DFT results

According to HSE06 hybrid DFT, BeCu2PbTe4 (space group Ama2) has a calculated bandgap of 0.00 eV.
According to HSE06 hybrid DFT, Ba4CdO5 (space group I4/m, #87) (lattice fixed to that of Ba4SrO5) has a calculated bandgap of 3.27 eV.
According to r2SCAN+D3(BJ), Cu3Al2InSe6 (space group C2, #5) has a calculated bandgap of 0.98 eV.
At the HSE12 level, Li2CdSiS2Se2 (space group Cc, #9) (biaxially strained by -1.5% in the (001) plane) shows a calculated bandgap of 3.46 eV.